Simulation summary

WN (space group Pm-3m), Re hopping between interstitial positions; DFT (r2SCAN); Bader charge of Re (in the lowest state) 0.90 e; magnetic moment of Re (in the lowest state) 0 μB; relaxation volume (in the lowest state) 8.0 Å³; shortest Re-N distance (in the lowest state) 2.05 Å
Ni3Al (space group Pm-3m), L12 structure, in tension along [100], other stresses relaxed; DFT (PBEsol) (remark: past the first instability in PBEsol); magnetic moment (per 4-atom cell, at 27.5% tensile strain) 0.30 μB; magnetic moment (per 4-atom cell, at 30% tensile strain) 0.34 μB; magnetic moment (per 4-atom cell, at 32.5% tensile strain) 0.39 μB; magnetic moment (per 4-atom cell, at 35% tensile strain) 0.45 μB; magnetic moment (per 4-atom cell, at 37.5% tensile strain) 0.55 μB; magnetic moment (per 4-atom cell, at 40% tensile strain) 0.67 μB
the aqueous oxidation of the Si-Si bond of Si(SiH3)3-SiH3 (a cluster model of silicon) by ClO⁻, 3 further explicit waters, etchant at 1 mol/L, multistep oxidation; ωB97M-V/C-PCM//B3LYP-D4 (remark: this method missed its lab check; no saddle was found, so a constrained structure stands in for it); Gibbs energy of the first transition state relative to the separated reactants (Si-O forms, 25 °C) 38.9 kJ/mol
gas-phase dissociative electron attachment e⁻ + SbCl3(NHMe2) → SbCl2(NHMe2)⁻ + Cl; CCSD(T)//ωB97X-D3(BJ) (remark: not checked against measurements); thermochemical threshold energy at 0 K 1.57 eV
β-Ga2O3(010), hydroxylated, terminal OH 5.8 nm⁻², bridging OH 5.8 nm⁻², reaction O-Ga(NMe2)2* + H2O → O-Ga(NMe2)(OH)* + HNMe2 (co-reactant's ligand exchange; following O-H* + Ga(NMe2)3 → O-Ga(NMe2)2* + HNMe2; the grafted Ga is bonded to one O and one OH of the surface), surface cell area 1.37 nm²; r2SCAN+rVV10 (remark: other bonds change too); zero-point correction to the reaction energy (from the separated reactants to the separated products) 0.09 eV
amorphous In-Ga-Zn-O (In:Ga:Zn = 3:2:1), O atom (of a hydroxyl; neighbours In at 2.12 Å (which has 6 O), In at 2.26 Å (6 O); H at 0.976 Å; 0.98 Å from the defect) at interstitial H (charge +1; as a hydroxyl; nearest metals Ga at 2.5 Å, In at 2.6 Å, In at 2.7 Å, In at 2.8 Å and In at 2.8 Å); r2SCAN with a full core hole (remark: such values missed their lab check; a learned potential made the glass); shift of the onset of the O K-edge absorption (relative to the same atom without the defect) 0.92 eV; shift of the centroid of the O K-edge absorption (relative to the same atom without the defect) 0.84 eV
the gas-phase dissociation Mo(vtms)(CO)4⁻ → Mo(vtms)(CO)3⁻ (rearranged) + CO, vtms: vinyltrimethylsilane; ωB97M-V//ωB97X-D3(BJ) (remark: not checked against measurements); dissociation energy at 0 K 1.32 eV
Br at the fcc Cu Σ5 (310)[001] symmetric tilt GB, A = 0.81 nm² per solute; DFT (r2SCAN) (remark: only its sign was checked against measurements); Rice-Wang change in the work of separation per solute atom (negative if embrittling) (solute at its most stable site on either fracture surface) -3.37 eV; change in the work of separation per area (solute at its most stable site on either fracture surface) -0.67 J/m²
InAl3P4 (space group P-43m), Pd on Al's site, an ordered alloy; DFT (r2SCAN); Bader charge of the Pd atom (defect charge +2) 0.02 e; Bader charge of the Pd atom (defect charge +1) 0.01 e; Bader charge of the Pd atom (defect charge 0) 0.01 e; Bader charge of the Pd atom (defect charge -2) -0.10 e
short-circuited RuO2(100)/Hf0.5Zr0.5O2(001)/RuO2(100) capacitor with a polar Pca2_1 film and O-terminated electrodes, 8 cation planes thick, ordered alloy, rutile RuO2 strained to fit the film, abrupt single-domain model, polarization counted from cubic fluorite, with 1/2 H added for each outermost cation at its top interface, polarized toward the top interface, at the interface that the polarization points toward; r2SCAN+rVV10 (remark: not checked against measurements; an electrode reconstructed; the film reconstructed here); greatest height of the film's O beyond its outermost cations 1.22 Å
bare AlN(10-10), C atom (bonded to O and 2 C, and to N of the surface) of intact adsorbed hexafluoroacetylacetone (enol), coverage 1.08 per nm²; HSE06 ΔSCF on r2SCAN+rVV10 geometries (remark: its lab check passed, but had no case like this; at best metastable, as a reacted form is lower); core-level C 1s binding energy (from the vacuum level of the adsorbate-free surface, calibrated to one measured line) 293.44 eV
α-Ge, Mn_i, at the measured lattice, charge +2, spin 5/2, about Td symmetry, nucleus: Ge with 4 Ge at 2.45 to 2.53 Å and 1 Mn at 2.88 Å, 2.88 Å from the atom with the most spin, mean of 6 alike; PBEsol on HSE06 geometries (remark: the isotropic part lacks core polarization); isotropic ⁷³Ge hyperfine coupling a -2.39 MHz; axial ⁷³Ge hyperfine coupling b (A∥ = a + 2b) -0.52 MHz
α-quartz SiO2(10-10) carrying 7.6 nm⁻² of vicinal silanols, Hf atom (bonded to 4 Cl, and to O of the surface) of intact adsorbed HfCl4, areal coverage of 0.76 per square nanometer; PBEsol ΔSCF on r2SCAN+rVV10 geometries (remark: not checked against measurements; less sure for a transition metal in a compound); core-level Hf 4f7/2 binding-energy shift (relative to Hf bonded to 4 Cl in gaseous HfCl4) -1.02 eV
a shorted capacitor of wurtzite Zn0.67Mg0.33O (0001) between Ti-ended TiC(111) electrodes, 8 cation planes thick, ordered alloy with zigzag chains of the rarer cation, rock-salt TiC strained to fit the film, single domain; r2SCAN+rVV10 (remark: the same calculation in HSE06 missed its lab check; the electrode is strained by up to 6.1%; an interface reacted; carriers spilled into the film in r2SCAN+rVV10, so barriers and fields reflect a pinned band edge, not the interface); electron barrier (interface that the polarization points away from) -0.98 eV; electron barrier (interface that the polarization points toward) 0.27 eV; hole barrier (interface that the polarization points away from) 3.10 eV; hole barrier (interface that the polarization points toward) 1.85 eV
gas-phase ligand exchange AlH(CH3)2 + Al(N(CH3)2)3 → Al(N(CH3)2)(CH3)2 + AlH(N(CH3)2)2; PW6B95-D3(BJ)//ωB97X-D3(BJ) (remark: not checked against measurements); reaction enthalpy at 298 K -19.6 kJ/mol
the second intermediate in the aqueous cleavage of the Si-O bond of Si(OH)F2-OSi(OH)3 (a cluster model of SiO2) by HF with H3PO4, 3 further explicit waters, etchant at 1 mol/L, its parts already together, associative path; at this point: adduct; ωB97M-V/SMD//B3LYP-D4; Si-O Wiberg bond order (bond to the leaving group) 0.35; intrinsic atomic orbital charge on the central Si 2.04 e; intrinsic atomic orbital charge on the leaving O -0.87 e
protolytic elimination of C2H6 from Ga(C2H5)3 + PH3 to form Ga(C2H5)2(PH2) in the gas phase; transition-state theory with Eckart tunneling on PBE0-D3(BJ)//ωB97X-D3(BJ) (remark: the same calculation in ωB97M-V missed its lab check on rates); log10 of the rate constant in cm³ molecule⁻¹ s⁻¹ (100 °C, high-pressure limit) -24.7; log10 of the rate constant in cm³ molecule⁻¹ s⁻¹ (200 °C, high-pressure limit) -22.5; log10 of the rate constant in cm³ molecule⁻¹ s⁻¹ (300 °C, high-pressure limit) -20.9; log10 of the rate constant in cm³ molecule⁻¹ s⁻¹ (400 °C, high-pressure limit) -19.7
CH3CH2OH* → CH3CH2O* + H* on Rh(111) at a MeCp precoverage of 1.9 nm⁻², 1.57 nm² surface supercell; harmonic transition-state theory on rev-vdW-DF2 (remark: this method missed its lab check on clean surfaces' barriers; any barrier to entering the layer is left out); log10 of the reaction probability per collision from the gas (300 °C, if the layer doesn't block it) -2.3
α-Al2O3, La_Al-O_i complex, lowest-energy configuration for each charge state; DD-r2SCAN (remark: not checked against measurements); relaxation volume (charge -2, Fermi level at the valence band top) 28.6 Å³; relaxation volume (charge -2, Fermi level at the conduction band bottom) 12.5 Å³; slope of the formation energy with tensile biaxial strain in the (001) plane (charge -2, Fermi level at the valence band top) -1161 meV/%; slope of the formation energy with tensile strain under uniaxial stress along [100] (charge -2, Fermi level at the valence band top, minimum over orientations) -437 meV/%; slope of the formation energy with tensile strain under uniaxial stress along [100] (charge -2, Fermi level at the valence band top, maximum over orientations) -385 meV/%
Si–Si bond-breaking reaction in H2O solution between the NH2O⁻ anion and an edge SiH(OH)-Si unit of the H-saturated Si10 cage representing a silicon (100) facet, 3 extra explicit H2O, [etchant] = 1 M, associative pathway; r2SCAN-D4/SMD//B3LYP-D4 (remark: this method missed its lab check); Gibbs energy of the product complex relative to the separated reactants (25 °C) -77.3 kJ/mol
zincblende GaAs (space group F-43m), N_As-Sn_Ga complex, charge 0, spin 1/2, about C3v symmetry, nucleus: Ga with 4 As at 2.45 to 2.46 Å, 6.47 Å from the atom with the most spin, mean of 3 alike; DD-PBE0 on HSE06 geometries (remark: a mean over unlike nuclei or directions; the isotropic part lacks core polarization); isotropic ⁶⁹Ga hyperfine coupling a 82.6 MHz; axial ⁶⁹Ga hyperfine coupling b (A∥ = a + 2b) 4.02 MHz
monoclinic HfO2 (space group P21/c), Mg_Hf-Li_i complex, charge 0, spin 1/2, about C1 symmetry, nucleus: O with 1 Li at 2.01 Å, 2 Hf at 2.03 to 2.13 Å and 1 Mg at 2.07 Å, 2.68 Å from the atom with the most spin; PBEsol on HSE06 geometries (remark: this charge is never the stable one); isotropic ¹⁷O hyperfine coupling a -6.56 MHz; axial ¹⁷O hyperfine coupling b (A∥ = a + 2b) -11.4 MHz; net spin on the atom (in its Voronoi cell) 0.074 electrons
rhombohedral YOF, Gd_Y; hybrid DFT (HSE06) (remark: the carriers may be the host's own; a further charge may be stable); highest stable charge 0.00 e
4H-SiC, B_Si-Cl_C complex, 4H polytype, charge -1, spin 1/2, on the hexagonal site of C and the quasi-cubic site of Si, about C1 symmetry, nucleus: B with 3 C at 1.65 Å, part of the defect, 3.91 Å from the atom with the most spin; hybrid DFT (HSE06) (remark: in a test radical the isotropic part was over 25% off the all-electron value); principal ¹¹B hyperfine value (smallest in size) 0.98 MHz; principal ¹¹B hyperfine value (middle in size) 1.07 MHz; principal ¹¹B hyperfine value (largest in size) 2.06 MHz; core-polarization part of the isotropic ¹¹B hyperfine coupling -0.23 MHz